DFT results

amorphous In-Ga oxide (In:Ga = 1:5), O atom (of those within 4 Å) whose 1s level changes most at an O vacancy (charge +2)
functional: r2SCAN
remark: such values missed their lab check; a learned potential made the glass; some sites aren't minima in HSE06; most sites include a lasting rearrangement of the glass
size of the quadrupole coupling C_Q of ¹⁷O (mean over 38 sites): 5.26 MHz
size of the quadrupole coupling C_Q of ¹⁷O (lowest of 38 sites): 2.36 MHz
size of the quadrupole coupling C_Q of ¹⁷O (highest of 38 sites): 7.53 MHz
scatter (1σ) of the size of the quadrupole coupling C_Q of ¹⁷O (over 38 sites): 1.25 MHz
size of the quadrupole coupling C_Q of ¹⁷O (mean over the 4 sites where it's bonded to 2 Ga): 5.25 MHz
size of the quadrupole coupling C_Q of ¹⁷O (mean over the 20 sites where it's bonded to 3 Ga): 5.57 MHz

amorphous InGaZnO_x (In/Ga/Zn molar ratio 4/1/1), hydroxyl's O at interstitial H (charge +1)
functional: LAK on r2SCAN geometries
remark: such values missed their lab check; a learned potential made the glass; some sites aren't minima in HSE06; some sites include a lasting rearrangement of the glass
size of the quadrupole coupling C_Q of ¹⁷O (mean over 30 sites): 5.28 MHz
size of the quadrupole coupling C_Q of ¹⁷O (lowest of 30 sites): 3.19 MHz
size of the quadrupole coupling C_Q of ¹⁷O (highest of 30 sites): 7.06 MHz
scatter (1σ) of the size of the quadrupole coupling C_Q of ¹⁷O (over 30 sites): 1.02 MHz
size of the quadrupole coupling C_Q of ¹⁷O (mean over the 4 sites where it's bonded to 2 In): 5.44 MHz
size of the quadrupole coupling C_Q of ¹⁷O (mean over the 4 sites where it's bonded to 2 In and 1 Ga): 5.39 MHz

amorphous InGaZnO_x (In/Ga/Zn molar ratio 10/1/1), O atom (of those within 4 Å) whose 1s level changes most at an O vacancy (charge 0)
functional: LAK on r2SCAN geometries
remark: such values missed their lab check; a learned potential made the glass; some sites may ionize in a larger cell; some sites aren't minima in HSE06; some sites include a lasting rearrangement of the glass
size of the quadrupole coupling C_Q of ¹⁷O (mean over the 8 sites where it's bonded to 4 In): 2.28 MHz